First-principles data

At the DFT-HSE06 level, substitutional yttrium on the zirconium site in monoclinic ZrO2 (charge +1, spin 1, about C1 symmetry, nucleus: O with 3 Zr at 2.07 to 2.14 Å, 5.01 Å from the atom with the most spin) (remark: a lower, rearranged state exists) shows a net p-electron spin within the atom's projector augmented-wave sphere of 0.023 electrons.

According to RPBE//r²SCAN+rVV10, the etch step *GaCl + HCl(g) → *GaCl-Cl + H (on 1 N), where Cl is shared with Ga and Ga (HCl splitting its H-Cl bond) on GaN(0001):Cl (3 Cl per 4 top Ga) (Ga site with initial d(Ga–N) = 1.94, 1.95, 1.97 Å and d(Ga–Cl) = 2.17 Å, 1.05 nm² supercell) (remark: not checked against measurements; a higher saddle may lie on the way; a lower path may exist; the polar slab has an unscreened field; the saddle covers only a later part of the step) has an energy barrier from the adsorbed state of 2.98 eV, a saddle-point energy relative to the separated reactants of 3.03 eV and an overall barrier (largest rise from any state to a later one) of 3.03 eV.

According to RPBE//rev-vdW-DF2, the reaction Ti(N(CH3)2)2Cl2* → Ti(CH3NCH2)(N(CH3)2)Cl2* + H* on Si-terminated C54-TiSi2(111) precovered with 8.8 Si per nm² (slab cell with a surface area of 1.36 nm²) has an energy of the activated complex relative to the reactant in the gas phase of 1.55 eV.

At the binary-encounter-Bethe (BEB) theory on G0W0 levels//ωB97X-D3(BJ) level, gaseous Cr(CO)2 (name: dicarbonylchromium) (remark: not checked against measurements; spin-contaminated) shows a peak electron-impact total ionization cross section (TICS) of 11.4 Å² and an electron energy at the ionization cross section maximum of 88 eV.

According to DFT-r2SCAN, one impact of a neutral 25 eV Ar atom on α-quartz SiO2(0001) with 9.7 geminal silanols per nm², after 6.3 exchanges per nm² of OH for Cl (incident along the normal, aimed at a point 0.1 Å from the highest Si atom, on a line that passes 1.97 Å from Cl 2.7 Å above the top and 1.32 Å from H 1.7 Å above the top, slab at 0 K, at the moment of the greatest force on the projectile) (remark: not checked against measurements; one trajectory, not a mean) has a relative potential energy (reference: substrate at rest, projectile far from the surface) of 11.56 eV.

According to DFT-r2SCAN, an In atom (bonded to 5 O at 2.09 to 2.26 Å) in amorphous In-Zn-O with In:Zn = 1:2 (melt-quench model no. 7, without defects) (remark: such values missed their lab check, which had only other elements; a learned potential made the glass) has a ¹¹⁵In NQCC (C_Q) of -94 MHz and an electric field gradient asymmetry parameter of 0.29.

According to DFT-r2SCAN, fluorine substituting for oxygen in amorphous indium gallium zinc oxide (In:Ga:Zn = 2:1:2) (on O site, pre-defect bond distances to Ga/Zn/In = 1.80/1.96/2.10 Å) (remark: a learned potential made the glass; not checked against measurements; one site in one model) has a Fermi level, counted upwards from the conduction band minimum, at which the ion takes two electrons and parts into a neutral O vacancy and a distant ion (charge +1) of 0.57 eV.

According to ωB97X-D3(BJ), the pre-reactive complex for gas-phase ligand exchange between Ta(CH3)3Cl2 and Zn(C2H5)2 to form Ta(C2H5)(CH3)2Cl2 and Zn(C2H5)(CH3) (singlet state) has a Ta-C bond length (bond that breaks during the reaction) of 2.15 angstrom, a Ta-C Mayer bond order (bond broken by the reaction) of 1.11, a Zn-C bond length (bond that breaks during the reaction) of 1.96 angstrom, a Zn-C Mayer bond order (bond broken by the reaction) of 0.97, a d(Ta–C) for the bond formed by the reaction of 3.95 angstrom and a Ta–C Mayer BO (bond made in the reaction) of 0.02.

According to ωB97X-D3(BJ), the pre-reactive complex for gas-phase ligand exchange between MoOF4 and Al(C2H5)3 to form MoO(C2H5)F3 and Al(C2H5)2F (singlet state) has a Mo-F bond length (bond that breaks during the reaction) of 1.90 angstrom, a Mo-F Mayer bond order (bond broken by the reaction) of 0.64, an Al-C bond length (bond that breaks during the reaction) of 1.98 angstrom, an Al-C Mayer bond order (bond broken by the reaction) of 0.98, a d(Mo–C) for the bond formed by the reaction of 3.64 angstrom and a Mo–C Mayer BO (bond made in the reaction) of 0.00.

At the binary-encounter-Bethe (BEB) theory on G0W0 levels//ωB97X-D3(BJ) level, gaseous H2CN (name: methaniminyl radical) (remark: not checked against measurements) shows a total ionisation cross section σ_ion for 12 eV electrons of 0.0524 Å², a total ionisation cross section σ_ion for 15 eV electrons of 0.374 Å², a total ionisation cross section σ_ion for 20 eV electrons of 1.20 Å², a total ionisation cross section σ_ion for 30 eV electrons of 2.61 Å², a total ionisation cross section σ_ion for 50 eV electrons of 3.89 Å² and a total ionisation cross section σ_ion for 70 eV electrons of 4.24 Å².

According to DFT-r2SCAN, bulk SiGe (F-43m) in which 3.12% of the silicon sites are occupied by zinc (impurity density 7.3×10²⁰ cm⁻³) (ordered alloy, periodic dopants in charge state q = 0, undoped lattice parameters from r2SCAN) (remark: not checked against measurements) has a change in Fermi level penetration into the valence band caused by the spin–orbit interaction (undoped host, rigid-band model, matched hole concentration) of 0.056 eV.

At the r²SCAN+rVV10 level, the band of the In-O stretch of OH bonded to Al and In (mixed with the bend of OH bonded to Al and In; the higher in wavenumber of 2 such; one mode per cell) at the reacting site before the step O-H* + O-AlMe2* → (O)2AlMe* + CH4 (earlier: AlMe3 monomer binds at O-H and loses Me as CH4) on InGaZnO4 (amorphous, surface OH: 6.9 nm⁻²) (1.2 nm² per periodic cell) (remark: not checked against measurements; one small patch, and a learned potential made the glass; noisy force constants) shows an absolute IR intensity A per cell (E-field perpendicular to the surface) of 4.9 km/mol.